## XeF3 in P21/c
r2SCAN+rVV10 results
computed least direct gap with spin-orbit coupling: 3.21 eV

## Rb4CsI5 in Immm
r2SCAN+rVV10 results
computed least direct gap with spin-orbit coupling: 4.10 eV